Relaxed structures from a DFT study of O on C's site at the perfect screw dislocation in SiC (F-43m)

They can include metastable forms and reference structures, such as a clean host or a free molecule. Learned potentials proposed many of the starting structures, and made any amorphous part.

The defect in the dipole's cell (C287OSi288, charge +2), relaxed in r2SCAN:
576
Lattice="16.3671 -15.1168 1.5399 15.8743 15.1168 -1.5401 0 0 12.3218" pbc="T T T"
Si 23.153 7.871 -0.75
C 10.638 7.197 -0.574
C 21.36 7.273 -0.592
Si 10.64 5.307 -0.52
Si 12.421 7.831 -0.467
Si 19.551 10.427 -0.461
C 14.234 4.708 -0.379
C 19.579 4.761 -0.432
Si 16.006 5.36 -0.373
C 15.999 7.245 -0.409
Si 17.776 7.895 -0.438
C 12.417 9.719 -0.442
C 17.77 9.781 -0.399
Si 14.194 10.365 -0.369
Si 14.259 2.822 -0.266
C 14.172 12.253 -0.261
C 17.825 2.225 -0.227
Si 15.939 12.91 -0.227
Si 17.861 0.341 -0.027
Si 26.087 0.259 -0.024
Si 31.335 0.306 0.009
C 15.874 14.796 -0.035
C 10.926 -0.394 0.053
Si 4.424 0.368 0.068
Si 23.085 0.446 0.157
C 19.774 -2.811 0.325
Si 10.879 -2.282 0.299
C 4.373 2.248 0.299
Si 27.697 2.781 0.323
Si 21.538 -2.169 0.403
C 25.888 2.095 0.416
C 9.13 -2.993 0.525
Si 6.147 2.866 0.506
Si 9.096 -4.819 0.601
C 6.142 4.755 0.585
C 23.404 -5.34 0.673
Si 24.066 5.349 0.69
C 24.066 7.229 0.735
C 7.285 -5.366 0.84
Si 7.936 5.336 0.818
C 7.942 7.229 0.773
Si 25.194 -4.757 0.911
C 22.263 4.779 0.914
Si 9.738 7.821 0.926
C 25.178 -2.825 0.981
Si 22.249 2.932 1.014
Si 20.46 7.912 0.986
C 20.46 9.799 1.033
Si 5.424 -2.137 1.143
C 8.273 -0.463 1.123
C 9.805 2.144 1.077
C 11.551 4.684 1.066
Si 13.328 5.327 1.134
Si 18.677 5.391 1.114
C 13.321 7.214 1.092
C 18.678 7.273 1.085
Si 15.098 7.862 1.13
Si 11.525 10.335 1.089
C 3.651 -2.8 1.199
Si 26.977 -2.265 1.214
C 20.495 2.248 1.226
Si 11.574 2.795 1.18
C 16.907 4.738 1.178
C 15.09 9.748 1.164
Si 16.866 10.399 1.167
C 15.164 2.194 1.314
Si 16.923 2.854 1.29
C 16.839 12.284 1.278
C 26.89 -0.382 1.489
Si 1.752 0.339 1.545
Si 9.949 0.265 1.466
Si 15.225 0.309 1.522
Si 20.49 0.363 1.484
C 13.477 -0.351 1.566
C 5.319 -0.257 1.576
C 18.764 -0.294 1.553
Si 28.687 0.281 1.555
C 15.404 -12.925 1.745
Si 17.176 -12.268 1.77
C 17.086 -2.834 1.776
Si 13.52 -2.237 1.754
Si 18.846 -2.182 1.798
C 28.604 2.16 1.808
Si 3.475 2.873 1.841
C 17.152 -10.381 1.878
Si 13.577 -9.796 1.915
Si 18.93 -9.736 1.942
Si 15.346 -7.26 1.921
C 15.336 -5.372 1.886
Si 17.11 -4.724 1.887
C 11.757 -2.89 1.856
C 11.786 -10.45 1.979
C 13.565 -7.91 1.955
C 18.925 -7.847 1.97
C 20.708 -5.317 2.023
Si 11.766 -4.773 1.96
Si 8.183 -2.25 2.011
Si 9.987 -7.286 2.12
Si 20.708 -7.213 2.069
C 9.987 -5.41 2.121
C 22.509 -2.787 2.062
Si 6.999 0.443 2.107
C 7.053 2.308 2.098
Si 24.978 2.824 2.114
Si 22.498 -4.704 2.154
C 24.982 4.701 2.16
Si 23.157 7.884 2.33
Si 6.378 -4.694 2.443
C 8.857 4.696 2.431
C 26.109 -5.413 2.462
C 6.387 -2.795 2.539
Si 23.106 0.479 2.544
C 23.172 2.34 2.521
Si 8.858 2.802 2.497
Si 21.355 5.407 2.5
C 10.638 7.2 2.51
C 21.363 7.281 2.49
Si 24.307 -2.262 2.573
C 19.581 4.766 2.646
Si 10.644 5.311 2.562
Si 12.421 7.831 2.615
Si 17.774 7.893 2.642
C 12.417 9.719 2.641
Si 19.549 10.422 2.62
C 27.884 -2.895 2.733
C 14.229 4.705 2.702
Si 16.002 5.358 2.708
C 15.997 7.243 2.672
C 17.768 9.778 2.682
Si 14.194 10.366 2.713
Si 2.732 -2.175 2.804
Si 29.653 -2.24 2.839
C 12.48 2.161 2.786
Si 14.25 2.817 2.815
Si 19.584 2.89 2.757
C 14.172 12.253 2.823
C 17.831 2.228 2.852
Si 15.939 12.911 2.857
C 29.608 -0.354 3.036
C 10.734 -0.376 3.138
C 2.631 -0.293 3.053
C 16.138 -0.32 3.093
C 21.443 -0.249 3.069
Si 12.534 0.28 3.053
Si 17.877 0.345 3.057
Si 26.096 0.277 3.139
Si 31.36 0.308 3.08
Si 4.368 0.359 3.139
C 15.879 14.797 3.053
C 18.074 -12.892 3.288
Si 14.509 -12.299 3.321
C 14.424 -2.865 3.31
Si 16.184 -2.208 3.282
C 14.477 -10.413 3.431
Si 16.257 -9.762 3.428
Si 14.441 -4.751 3.418
C 19.774 -2.799 3.401
Si 10.836 -2.252 3.38
C 24.417 -0.46 3.447
C 4.371 2.249 3.379
Si 27.713 2.804 3.413
C 19.827 -10.359 3.49
C 16.245 -7.874 3.462
Si 12.673 -7.283 3.513
Si 18.025 -7.229 3.493
C 12.668 -5.4 3.485
C 18.017 -5.338 3.454
Si 19.795 -4.698 3.518
Si 21.542 -2.148 3.467
C 25.936 2.149 3.512
Si 10.899 -9.802 3.567
Si 21.607 -9.731 3.631
C 10.892 -7.925 3.614
C 21.607 -7.847 3.641
C 9.048 -2.82 3.601
Si 6.136 2.921 3.596
C 23.406 -5.364 3.75
Si 9.067 -4.741 3.679
C 6.137 4.782 3.673
Si 23.399 -7.255 3.799
Si 24.06 5.356 3.772
C 24.065 7.234 3.814
C 7.281 -5.345 3.921
Si 7.94 5.34 3.9
C 7.943 7.229 3.855
Si 25.22 -4.831 3.98
C 25.255 -2.996 4.042
C 22.259 4.783 4.01
Si 9.739 7.816 4.021
Si 22.249 2.924 4.073
Si 20.456 7.91 4.069
C 20.454 9.791 4.116
Si 5.424 -2.158 4.223
C 9.785 2.117 4.181
C 11.544 4.676 4.151
Si 13.325 5.323 4.217
Si 18.675 5.391 4.195
C 13.318 7.212 4.175
C 18.676 7.271 4.166
Si 15.098 7.861 4.212
C 15.09 9.748 4.246
Si 11.523 10.33 4.177
Si 16.867 10.4 4.248
C 3.65 -2.809 4.279
Si 27.011 -2.288 4.286
C 20.493 2.271 4.307
Si 11.563 2.781 4.27
C 16.906 4.738 4.257
C 15.163 2.194 4.39
Si 16.921 2.854 4.367
C 16.84 12.287 4.361
C 27.056 -0.395 4.542
Si 20.524 0.403 4.535
C 13.476 -0.353 4.612
C 5.259 -0.291 4.634
C 18.796 -0.285 4.645
Si 1.759 0.34 4.638
Si 15.222 0.308 4.583
Si 28.757 0.278 4.628
Si 6.98 0.417 4.625
Si 9.902 0.241 4.724
C 15.413 -12.924 4.824
Si 17.181 -12.268 4.85
Si 13.516 -2.239 4.822
C 11.754 -2.895 4.913
C 17.093 -2.828 4.861
Si 18.857 -2.177 4.88
C 28.625 2.161 4.887
Si 3.476 2.874 4.925
C 17.154 -10.381 4.958
Si 13.584 -9.786 4.998
Si 18.931 -9.738 5.022
C 13.571 -7.901 5.038
C 18.923 -7.85 5.05
Si 15.349 -7.255 5.003
C 15.34 -5.367 4.969
Si 11.765 -4.776 5.028
Si 17.114 -4.72 4.969
C 11.802 -10.431 5.063
Si 20.705 -7.222 5.147
C 20.7 -5.33 5.099
C 22.49 -2.824 5.116
C 24.409 -0.491 5.116
Si 9.986 -7.284 5.182
C 9.985 -5.408 5.17
Si 22.487 -4.725 5.221
C 7.042 2.24 5.157
Si 24.989 2.813 5.158
C 24.971 4.694 5.237
Si 8.176 -2.3 5.269
Si 23.153 7.876 5.413
Si 6.368 -4.707 5.532
Si 24.304 -2.332 5.46
C 8.848 4.691 5.511
C 26.111 -5.425 5.563
C 6.368 -2.822 5.642
C 8.265 -0.471 5.61
C 23.167 2.258 5.565
Si 8.838 2.796 5.577
Si 10.64 5.306 5.647
Si 21.35 5.41 5.578
C 10.637 7.194 5.597
C 21.358 7.279 5.573
C 19.576 4.768 5.728
Si 12.42 7.829 5.7
Si 17.776 7.895 5.724
C 12.416 9.717 5.727
Si 19.551 10.427 5.702
C 27.885 -2.903 5.826
Si 23.056 0.463 5.816
Si 19.573 2.893 5.837
C 14.234 4.709 5.783
Si 16.006 5.36 5.789
C 15.999 7.245 5.753
C 17.77 9.78 5.764
Si 14.192 10.364 5.797
Si 2.735 -2.17 5.887
Si 29.65 -2.242 5.927
C 12.499 2.164 5.868
C 17.823 2.228 5.93
Si 14.259 2.823 5.895
C 14.17 12.251 5.908
Si 15.936 12.91 5.94
Si 26.057 0.242 6.036
C 29.62 -0.356 6.133
C 2.66 -0.286 6.143
Si 12.618 0.28 6.13
Si 17.865 0.345 6.134
C 15.874 14.795 6.139
C 10.925 -0.392 6.214
C 16.118 -0.319 6.168
C 21.449 -0.279 6.207
Si 31.361 0.307 6.172
Si 4.424 0.368 6.231
C 18.076 -12.891 6.371
Si 14.519 -12.294 6.402
C 14.415 -2.861 6.389
Si 16.178 -2.206 6.361
C 14.484 -10.41 6.511
Si 16.26 -9.76 6.508
C 16.248 -7.874 6.543
C 18.018 -5.339 6.534
Si 14.436 -4.748 6.499
C 19.782 -2.804 6.481
Si 10.879 -2.28 6.461
C 4.374 2.249 6.461
Si 27.698 2.783 6.48
C 19.827 -10.357 6.572
Si 10.894 -9.798 6.645
Si 12.669 -7.279 6.594
Si 18.026 -7.23 6.574
C 12.66 -5.394 6.566
Si 19.795 -4.704 6.596
Si 21.56 -2.187 6.555
C 25.903 2.112 6.566
Si 21.606 -9.724 6.721
C 10.882 -7.913 6.695
C 21.606 -7.84 6.725
C 9.13 -2.991 6.686
Si 6.147 2.868 6.667
C 6.143 4.756 6.747
C 23.4 -5.354 6.828
Si 9.097 -4.817 6.763
Si 23.4 -7.249 6.88
Si 24.061 5.348 6.851
C 7.94 7.233 6.936
C 24.064 7.228 6.897
C 7.285 -5.362 7.002
Si 25.196 -4.774 7.045
Si 7.937 5.339 6.98
C 25.192 -2.881 7.084
C 22.259 4.77 7.077
Si 9.732 7.834 7.094
C 9.805 2.145 7.239
Si 22.227 2.918 7.155
C 11.551 4.686 7.231
C 18.678 7.273 7.248
Si 20.461 7.911 7.151
C 20.461 9.797 7.197
Si 26.974 -2.264 7.35
Si 5.424 -2.136 7.306
C 8.272 -0.462 7.285
Si 11.574 2.796 7.343
C 16.907 4.738 7.34
Si 13.329 5.327 7.297
Si 18.677 5.391 7.278
C 13.321 7.214 7.257
Si 15.099 7.861 7.293
C 15.089 9.747 7.328
Si 11.515 10.343 7.252
Si 16.865 10.398 7.33
C 3.651 -2.8 7.362
C 20.477 2.256 7.382
C 16.837 12.283 7.443
C 15.164 2.194 7.474
Si 16.922 2.854 7.451
C 26.932 -0.384 7.578
Si 9.948 0.266 7.627
Si 20.476 0.386 7.644
C 13.476 -0.351 7.725
C 5.319 -0.257 7.739
C 18.764 -0.293 7.714
Si 1.751 0.339 7.713
Si 15.224 0.308 7.682
Si 28.692 0.275 7.682
C 15.415 -12.923 7.907
Si 17.181 -12.266 7.932
C 17.09 -2.833 7.938
Si 13.52 -2.237 7.914
C 17.155 -10.38 8.04
C 15.338 -5.37 8.047
Si 17.112 -4.722 8.048
C 11.757 -2.89 8.017
Si 18.852 -2.181 7.957
C 28.606 2.157 7.963
Si 3.476 2.875 8.004
C 11.792 -10.444 8.138
Si 13.579 -9.793 8.075
Si 18.931 -9.736 8.103
C 13.567 -7.907 8.116
C 18.924 -7.848 8.131
Si 15.347 -7.258 8.082
Si 11.766 -4.773 8.121
Si 20.705 -7.216 8.228
C 20.701 -5.324 8.182
C 22.488 -2.815 8.205
Si 8.183 -2.249 8.173
Si 24.98 2.799 8.235
Si 9.985 -7.286 8.281
C 9.986 -5.41 8.283
Si 22.487 -4.716 8.305
Si 6.999 0.444 8.269
C 7.053 2.309 8.26
C 24.971 4.684 8.315
Si 23.156 7.878 8.493
C 26.096 -5.389 8.631
Si 6.378 -4.695 8.606
Si 24.281 -2.273 8.578
C 23.149 2.293 8.641
C 8.857 4.7 8.592
C 6.387 -2.795 8.701
Si 8.859 2.805 8.659
Si 10.643 5.317 8.725
Si 21.358 5.391 8.665
C 10.635 7.211 8.674
C 21.364 7.27 8.654
C 24.404 -0.47 8.794
C 19.58 4.762 8.811
C 15.998 7.242 8.833
Si 12.42 7.837 8.777
Si 17.775 7.892 8.804
C 12.411 9.726 8.804
C 17.769 9.776 8.843
Si 19.549 10.421 8.781
C 27.863 -2.885 8.898
Si 23.004 0.498 8.878
C 12.481 2.16 8.947
Si 19.579 2.886 8.926
C 14.23 4.703 8.864
Si 16.003 5.357 8.87
Si 14.19 10.368 8.875
Si 2.73 -2.176 8.968
Si 29.634 -2.24 9.003
C 17.828 2.225 9.014
Si 14.251 2.816 8.977
C 14.162 12.256 8.985
Si 15.932 12.91 9.019
C 29.568 -0.354 9.205
C 2.63 -0.293 9.219
C 21.399 -0.264 9.237
Si 12.534 0.278 9.213
Si 17.871 0.341 9.221
Si 26.034 0.266 9.171
Si 31.337 0.306 9.249
C 15.862 14.796 9.218
C 10.733 -0.377 9.299
C 16.133 -0.322 9.251
Si 4.366 0.359 9.303
Si 16.183 -2.209 9.442
C 18.075 -12.891 9.452
Si 14.507 -12.299 9.479
C 14.423 -2.867 9.47
Si 10.836 -2.253 9.541
C 4.371 2.25 9.542
C 14.478 -10.413 9.591
Si 16.257 -9.762 9.588
C 16.246 -7.874 9.623
C 12.667 -5.403 9.646
C 18.018 -5.338 9.616
Si 14.44 -4.753 9.579
C 19.779 -2.801 9.566
Si 21.548 -2.154 9.621
Si 27.692 2.79 9.561
C 19.828 -10.356 9.651
Si 10.893 -9.81 9.723
Si 12.67 -7.287 9.673
Si 18.025 -7.229 9.654
Si 19.796 -4.698 9.678
C 25.906 2.128 9.653
Si 21.608 -9.727 9.792
C 10.888 -7.931 9.775
C 21.608 -7.84 9.802
Si 9.066 -4.744 9.84
C 9.047 -2.822 9.762
Si 6.136 2.923 9.758
C 6.139 4.786 9.834
C 23.401 -5.347 9.911
Si 24.061 5.337 9.931
Si 23.399 -7.245 9.961
C 7.942 7.239 10.016
C 24.063 7.221 9.975
C 7.281 -5.35 10.083
Si 25.197 -4.775 10.139
Si 7.94 5.346 10.061
C 25.198 -2.886 10.194
C 22.265 4.746 10.173
Si 9.733 7.838 10.179
Si 20.457 7.906 10.229
C 9.786 2.117 10.341
Si 22.242 2.876 10.269
C 11.545 4.676 10.309
C 13.319 7.212 10.333
C 18.676 7.269 10.328
C 20.454 9.788 10.277
Si 11.517 10.344 10.336
C 3.651 -2.81 10.44
Si 26.975 -2.271 10.442
Si 5.425 -2.158 10.384
Si 11.564 2.781 10.43
C 16.906 4.736 10.419
Si 13.326 5.323 10.377
Si 18.676 5.388 10.358
Si 15.098 7.861 10.371
C 15.09 9.748 10.404
Si 16.867 10.399 10.408
C 20.486 2.246 10.474
Si 16.922 2.853 10.531
C 16.84 12.286 10.519
C 15.164 2.193 10.552
C 26.905 -0.383 10.706
Si 15.22 0.306 10.744
Si 20.515 0.371 10.737
C 13.475 -0.355 10.773
C 5.261 -0.292 10.795
C 18.778 -0.289 10.802
Si 1.75 0.339 10.801
Si 28.683 0.276 10.783
Si 6.981 0.417 10.785
Si 9.902 0.241 10.885
C 15.405 -12.925 10.986
Si 17.177 -12.269 11.011
C 17.09 -2.832 11.021
Si 13.515 -2.241 10.982
Si 18.852 -2.177 11.041
C 28.6 2.156 11.045
C 17.154 -10.381 11.12
C 15.338 -5.37 11.13
Si 17.112 -4.722 11.131
C 11.752 -2.897 11.074
Si 3.474 2.874 11.086
C 11.793 -10.442 11.221
Si 13.578 -9.792 11.156
Si 18.932 -9.736 11.183
C 13.567 -7.907 11.198
C 18.927 -7.845 11.211
Si 15.347 -7.258 11.164
Si 11.763 -4.779 11.189
Si 9.984 -7.291 11.343
Si 20.71 -7.213 11.308
C 9.983 -5.413 11.331
C 20.71 -5.313 11.263
C 22.511 -2.772 11.296
C 7.043 2.24 11.318
Si 24.972 2.788 11.32
Si 22.499 -4.706 11.39
Si 8.176 -2.301 11.429
C 24.97 4.676 11.401
C 26.095 -5.382 11.722
Si 6.368 -4.71 11.693
Si 24.302 -2.308 11.681
C 23.185 2.182 11.746
Si 8.839 2.796 11.736
C 8.848 4.692 11.67
Si 21.353 5.401 11.736
C 6.369 -2.824 11.802
C 8.266 -0.472 11.771
O 24.442 -0.51 11.939
C 27.863 -2.884 11.986
Si 2.736 -2.17 12.045
C 12.499 2.163 12.028
Si 19.581 2.883 12.005
Si 29.636 -2.24 12.087
C 29.567 -0.353 12.294
C 2.66 -0.287 12.301
C 16.114 -0.321 12.33
C 21.417 -0.301 12.309
Si 12.619 0.279 12.291
C 18.072 -12.892 12.532
C 14.412 -2.863 12.55
Si 16.175 -2.208 12.521
Si 14.505 -12.3 12.56
C 14.476 -10.415 12.671
C 19.827 -10.356 12.733
Si 16.256 -9.763 12.669
C 16.246 -7.877 12.703
Si 18.025 -7.231 12.735
C 12.658 -5.397 12.727
C 18.018 -5.341 12.696
Si 14.434 -4.75 12.659
Si 10.889 -9.808 12.804
Si 12.666 -7.283 12.754
Si 19.794 -4.702 12.762
Si 21.607 -9.721 12.882
C 10.88 -7.92 12.856
C 21.609 -7.835 12.887
Si 23.401 -7.242 13.044
